Formula & Space group & System & Method & Remark & Result & measured \\
\hline
RuCuAl$_{2}$ & Amm2, No. 38 & neutral Cu$_\text{Al}$ defect (next to 6 Cu and 2 Ru), 24-atom supercell, elemental reference states & GGA-PBEsol & - & ΔE$_{f}$ 0.9 eV & - \\
alpha-GeSe & Pnma & - & RPBE & doubtful & harmonic average of the effective mass of holes over crystal directions 0.324 m_0 & - \\
AgPb (110) surface & Pm-3m, No. 221 & d$_{slab}$ = 15.5 Å & EAM (force field) & - & surface energy per unit area 0.5 J/m² & - \\
ordered CuIn$_{0.5}$Ga$_{0.5}$O$_{2}$ & P-3m1, No. 164 & - & MACE-MPA-0 (machine-learned potential) & - & G$_{VRH}$ 43.82 GPa; E$_{Hill}$ 118.1 GPa; C$_{11}$ 176.9 GPa; C$_{12}$ 83.61 GPa; C$_{13}$ 87.24 GPa; C$_{33}$ 336.9 GPa & - \\
HfTiN & Cmmm, No. 65 & - & PET-MAD-S 1.6 (machine-learned potential) & - & enthalpy of formation -1.4 eV atom⁻¹ & - \\
HfSiC$_{2}$ & R3m, No. 160 & neutral Va$_\text{C}$ defect (next to 3 Hf and 1 Si), 28-atom supercell, elemental reference states & PET-OMat-S (machine-learned potential) & - & ΔE$_{f}$ 0.8 eV & - \\
SrCaOsH$_{6}$ (110) surface & F-43m, No. 216 & d$_{slab}$ = 7.8 Å & HSE06@PBE & - & ionization energy 4.8 eV & - \\
Ta2W & Fmmm & (100) surface, 6.4 Å film & GGA-PBE & doubtful: it includes the strain energy of another functional's geometry & surface energy per unit area 3.3 J/m² & - \\
ordered Ga$_{0.2}$Al$_{0.8}$As$_{0.6}$Sb$_{0.4}$ (11-20) surface & R3m, No. 160 & d$_{slab}$ = 6.3 Å & DFT-LDA & - & electron affinity χ 5.0 eV & - \\
delta-titanium nitride (001) surface & - & d$_{slab}$ = 18.9 Å & GGA-PBEsol & - & average DOS within approximately ±0.2 eV of the Fermi level 0.392 states/eV per atom & - \\
InGaNSb & Cm, No. 8 & free-standing 2D crystal, 2 monolayers & DFT-LDA & doubtful & vacuum work function 4.6 eV & - \\
In2TeSe & R3m & sheet, 3 layers & PBE+D3(BJ) & - & calculated band-gap energy 0.6 eV & - \\
TiWO$_{5}$ (100) surface & Pmn2$_{1}$, No. 31 & d$_{slab}$ = 9.4 Å & GGA-PBEsol & - & ionization energy 6.5 eV & - \\
Cr & Im-3m & (111) surface, 4.9 Å film & GGA-PBEsol & - & vacuum work function 4.2 eV & Cr (Im-3m): work function = 4.5 eV (approximate) \\
TaNbCN & R3m, No. 160 & - & GGA-PBE & - & average DOS within approximately ±0.2 eV of the Fermi level 0.286 states/eV per atom; avg. Fermi velocity v$_{F}$ 7.921 10⁵ m/s & - \\
LuN & Fm-3m & (001) surface, 14.3 Å film & PET-MAD-S 1.6 (machine-learned potential) & - & surface energy per unit area 1.5 J/m² & - \\
InGaSeTe & R3m & sheet, 1 layer & DFT-LDA & - & energy of cleavage 0.2 J/m² & - \\
HgS & P63mc & (10-10) surface, 11.0 Å film & DFT-LDA & - & electron affinity χ 5.2 eV & - \\
D03 triiron silicide (110) surface & - & d$_{slab}$ = 3.9 Å & DFT-LDA & - & net magnetic moment μ 1.5 μB/atom & - \\
ThAg$_{2}$ & P6/mmm, No. 191 & - & r²SCAN & - & avg. Fermi velocity v$_{F}$ 4.557 10⁵ m/s & - \\
TaWSe$_{4}$ & P-6m2, No. 187 & As$_\text{Se}$ defect (next to 3 W), doped with 25% arsenic and biaxially strained by +0.5% in the (0001) plane & rev-vdW-DF2 & - & lattice parameter a 3.380 Å; length of lattice vector c 12.23 Å; ⟨d$_{NN}$⟩ (dopant site, 3-fold coordination) 2.532 Å; atomic volume change ΔΩ/Ω$_{0}$ -5.256 % & - \\
La$_{2}$OS$_{2}$ & P2$_{1}$/c, No. 14 & - & GGA-PBEsol & - & m$_{e}$* 1.27 m_0 & - \\
InAg$_{3}$ (100) surface & I4/mmm, No. 139 & d$_{slab}$ = 8.4 Å & GGA-PBE & - & surface energy per unit area 0.8 J/m² & - \\
ordered WS$_{1.5}$Se$_{0.5}$ & P3m1, No. 156 & As$_\text{Se}$ defect, on 1 of 4 sublattice sites & PET-OMat-S+D3(BJ) (machine-learned potential) & - & substitution energy E$_{sub}$ 1.1 eV & - \\
NbMo2 & Fmmm & - & r²SCAN & - & average DOS within approximately ±0.2 eV of the Fermi level 0.496 states/eV per atom; avg. Fermi velocity v$_{F}$ 8.150 10⁵ m/s & - \\
Hf3ZrS4Se4 & P3m1 & Cl substituting for S (next to 3 Hf), 1 in 12 & PBE+D3(BJ) & - & lattice parameter a 7.312 Å; length of lattice vector c 5.943 Å; ⟨d$_{NN}$⟩ (dopant site, 3-fold coordination) 2.687 Å; atomic volume change ΔΩ/Ω$_{0}$ -0.135 % & - \\
MnBi2S2Te2 & R3m & sheet, 1 layer & DFT-LDA & - & net magnetic moment μ 0.7 μB/atom & - \\
Ga$_{2}$AlN$_{2}$As & P3m1, No. 156 & - & GGA-PBEsol & - & average DOS within approximately ±0.4 eV of the Fermi level 0.173 states/eV per atom & - \\
rock salt calcium telluride (110) surface & - & d$_{slab}$ = 11.1 Å & DFT-LDA & - & surface energy per unit area 0.8 J/m² & - \\
KSbS2 & C2/c & (001) surface, 5.9 Å film & PBE+D3(BJ) & doubtful: it includes the strain energy of another functional's geometry & surface energy per unit area 0.3 J/m² & - \\
AgCu7PbN3 & Cm & middle pair & r²SCAN+SOC & doubtful: it includes the strain energy of another functional's geometry & pair association energy (negative favors association) -1.026 eV & - \\
La$_{2}$SSe$_{2}$ (11-20) surface & P-6m2, No. 187 & d$_{slab}$ = 4.6 Å & GGA-PBE & - & surface energy per unit area 0.4 J/m² & - \\